Computed values

Calculations on the gas-phase dissociative electron attachment e⁻ + TeOF3 → TeF3⁻ + O with PBE0-D3(BJ)//ωB97X-D3(BJ) (remark: not checked against measurements) yield a 0 K thermochemical threshold energy of -0.01 eV.
With ωB97M-V//ωB97X-D3(BJ), we obtain for the gas-phase dissociative ionization e⁻ + In(OiPr)3 → In(OiPr)2 + OiPr⁺ (rearranged) + 2 e⁻ (remark: not checked against measurements) a 0 K thermochemical threshold energy of 8.69 eV.
Calculations on the gas-phase dissociative electron attachment e⁻ + Te(OH)(OEt) → Te(OH) + OEt⁻ with r²SCAN-D4//ωB97X-D3(BJ) (remark: not checked against measurements) yield a 0 K thermochemical threshold energy of 0.68 eV.
With r²SCAN-D4//ωB97X-D3(BJ), we obtain for the gas-phase dissociative electron attachment e⁻ + CH2Ph → C7H6 (SMILES [CH]c1ccccc1) + H⁻ (parent molecule: benzyl radical) (remark: not checked against measurements; a ground state's spin is unsure) a 0 K thermochemical threshold energy of 3.88 eV.